First-principles data

crystal	space group	functional	result
ZrSi2GeO8	P2/m, #10	DFT-PBEsol	mean distance from Ge to its 6 nearest neighbours 1.900 Å; mean distance from Si to its 6 nearest neighbours 1.821 Å
GeSi2O6	C2/c, #15	DFT-PBE	mean distance from Ge to its 6 nearest neighbours 1.938 Å
Pb3GeSSeTe2	Pmm2, #25	DFT-PBE	mean distance from Ge to its 6 nearest neighbours 3.051 Å
SnGe2SiO8	Pm, #6	DFT-PBEsol	mean distance from Ge to its 6 nearest neighbours 1.906 Å; mean distance from Sn to its 6 nearest neighbours 2.028 Å
SnGe3O8	P2/m, #10	DFT-PBE	mean distance from Ge to its 6 nearest neighbours 1.931 Å
Si3GeO8	Immm, #71	DFT (LDA)	mean distance from Ge to its 6 nearest neighbours 1.854 Å
SiGe3O8	P2, #3	DFT-r2SCAN	mean distance from Ge to its 6 nearest neighbours 1.891 Å; mean distance from Si to its 6 nearest neighbours 1.801 Å
SnSi2GeO8	Pmmm, #47	DFT-PBEsol	mean distance from Ge to its 6 nearest neighbours 1.882 Å
Sn3GeO8	Immm, #71	DFT-PBEsol	mean distance from Ge to its 6 nearest neighbours 1.937 Å
SnGeSi6O16	C2/m, #12	DFT-PBE	mean distance from Ge to its 6 nearest neighbours 1.908 Å; mean distance from Sn to its 6 nearest neighbours 2.016 Å
PtPd2NiGe4 (platinum palladium nickel germanide)	Pm, #6	DFT-PBEsol	mean distance from Ge to its 6 nearest neighbours 2.533 Å
PtPdNi2Ge4 (platinum palladium nickel germanide)	Pm, #6	DFT-PBEsol	mean distance from Ge to its 6 nearest neighbours 2.491 Å
HfSnSiGeO8	Cm, #8	DFT-PBE	mean distance from Ge to its 6 nearest neighbours 1.919 Å; mean distance from Si to its 6 nearest neighbours 1.841 Å
Zr2GeSiO8	P2/m	DFT-r2SCAN	mean distance from Ge to its 6 nearest neighbours 1.926 Å; mean distance from Zr to its 6 nearest neighbours 2.080 Å